DFT results

According to harmonic transition-state theory on optB88-vdW//rev-vdW-DF2, the reaction RuCl2(CO)2* → RuCl2(CO)* + CO* on Ru(0001) precovered with 5.9 N per nm² (1.02 nm² cell) (remark: the same calculation in rev-vdW-DF2 missed its lab check on clean surfaces' barriers; the barrier may be too high, as the path starts above the reactants' lowest state; the saddle has no imaginary mode on a rigid slab) has a 200 °C forward rate constant, log10(k/s⁻¹) of -0.3, a 300 °C forward rate constant, log10(k/s⁻¹) of 1.8 and a 400 °C forward rate constant, log10(k/s⁻¹) of 3.4.
According to B3LYP-D4/C-PCM with no outer waters, aqueous C6H21N4³⁺ (singlet, protonated at amine N ×3; ligand, in any protonation state: triethylenetetramine) has a distance from the most positive H to its bonded N atom of 1.030 Å and a zero-point energy (ZPE) of 798.3 kJ mol⁻¹.
According to TASK on r²SCAN geometries, GaAs (space group F-43m) doped with 8.1×10²⁰ cm⁻³ Ge occupying 3.7% of the As sublattice (periodic array of neutral dopants, at the undoped r2SCAN lattice, no spin-orbit coupling) (remark: not checked against measurements) has a theoretical host bandgap before doping of 1.543 eV.
At the ωB97M-V//ωB97X-D3(BJ) level, the gas-phase dissociation SiMe2(NEtMe)⁺ → SiMe2⁺ + NEtMe (remark: not checked against measurements) shows an E_diss at 0 K of 5.23 eV.